zinc-blende gallium(III) arsenide, Se-H pair (Se_As–H_i), charge +1, spin 1/2, about C3v symmetry, nucleus: H with 1 Ga at 1.69 Å and 1 Se at 1.76 Å, part of the defect, 1.76 Å from the atom with the most spin by HSE06 (remark: this charge is never the stable one) => weakest principal component of the ¹H hyperfine interaction 191 MHz, middle principal ¹H HFC value by magnitude 191 MHz, largest-magnitude eigenvalue of A(¹H) 237 MHz
ordered Hf0.5Zr0.5O2 (Pc), W-H pair (W_Hf–H_i), polar orthorhombic phase, Hf and Zr in alternate (001) planes, charge -1, spin 1, about C1 symmetry, nucleus: H with 1 W at 1.70 Å and 1 Zr at 2.03 Å, part of the defect, 1.7 Å from the atom with the most spin by HSE06 => weakest principal component of the ¹H hyperfine interaction -14.9 MHz, middle principal ¹H HFC value by magnitude -42.2 MHz, largest-magnitude eigenvalue of A(¹H) -48.7 MHz